Calculated properties

PBEsol at r2SCAN's lattice predicts that boron at the silicon position complexed with interstitial copper in α-quartz SiO2 (charge 0, C1 symmetry, local vibrational mode: the 2nd highest of 4, in a phonon gap) (remark: its lab check passed, but had no case like this) has a harmonic frequency ω of 933 cm^-1.
PBEsol ΔSCF on r2SCAN geometries predicts that hafnium at the indium position complexed with the zinc vacancy in monoclinic InGaZnO4 [P2/m] (Ga and Zn ordered in rows, charge -1, on the In site with 6 O at 2.17 to 2.23 Å, atom: O with 2 Ga at 1.83 Å and 1 Zn at 2.13 Å, 2.1 Å from the defect) (remark: such values missed their lab check) has an O 1s core-level shift relative to the same site in the perfect crystal of -1.11 eV and an O 1s core-level shift with respect to the site-averaged pristine bulk value of -0.85 eV.
ωB97M-V//ωB97X-D3(BJ) gives the gas-phase dissociation ZnMe(OH) → ZnMe + OH (remark: not checked against measurements) a BDE(0 K) of 4.37 eV.
rev-vdW-DF2 gives the reaction Mo((CH3)3CN)2(NH2)* → Mo((CH3)3CN)2(NH)* + H* on Mo/N-terminated β-Mo2N(001) (remark: the program warned about an electronic state) a r(N···H) of the scissile bond in the transition structure of 1.43 angstrom, a modulus of the imaginary harmonic frequency of the transition structure on a rigid slab of 1300 cm^-1, a Q_ads^TS (Bader, net) of -1.19 e and a zero-point vibrational energy correction to the forward reaction barrier of -0.23 eV.